an unsaturated bond on a Ge atom bonded to three O atoms, close to the interface of GeO2 on Ge(001) (3.7 Å into the amorphous GeO2 from interface 2, total charge 0, reaction: Ge-H + NH3 → Ge-NH2 + H2) was studied in r2SCAN + transition-state theory with a kT/h prefactor (remark: one path at one site in one model; the bonds that change differ from those named; more than one step, with one saddle converged; the products have a lower arrangement; not checked against measurements), where its log10 of the zero-point-corrected reverse rate per second (at 125 °C) equals -0.8 and its log10 of the zero-point-corrected reverse rate per second (at 400 °C) equals 5.0.
Within HSE06 + transition-state theory with a kT/h prefactor, V_O near the Al2SiO5/GaN(0001) interface (0.8 Å into the amorphous Al2SiO5 from interface 1, the Ga face, (0001), of GaN against Al2SiO5, total charge +2, reaction: H in the O vacancy + H on a nearby anion → the vacancy + H2) (remark: one path at one site in one model; not checked against measurements) is found to have a log10 of the zero-point-corrected reverse rate per second (at 125 °C) of 8.6 and a log10 of the zero-point-corrected reverse rate per second (at 400 °C) of 10.6.
a Ga dangling bond with two As and one O back-bond near the Al2O3/cation-terminated In0.5Ga0.5As(001) interface (0.5 Å into the In0.5Ga0.5As from interface 1, the upper cation-terminated (001) face of In0.5Ga0.5As against Al2O3, total charge 0, reaction: Ga-H + H2O → Ga-OH + H2) was studied in r2SCAN+rVV10 + transition-state theory with a kT/h prefactor (remark: one path at one site in one model; the products have a lower arrangement; not checked against measurements), where its log10 of the zero-point-corrected reverse rate per second (at 125 °C) equals -2.5 and its log10 of the zero-point-corrected reverse rate per second (at 400 °C) equals 4.0.